First-principles data

Compound & Case & Theory & Remark & Si 2p XPS peak shift towards higher binding energy from the average position inside the elemental silicon [eV] \\
\hline
SiO2 on (111) silicon (model 2) & Si atom (bonded to 4 O at 1.60 to 1.64 Å; 5.6 Å into the amorphous SiO2 from the interface) in a stack & r2SCAN ΔSCF on HSE06 geometries & atoms' shifts narrowly missed their lab check; one small model of the interface; the frozen core made Si's shifts 12% too large in test molecules; includes this model's interface dipole & 4.16 \\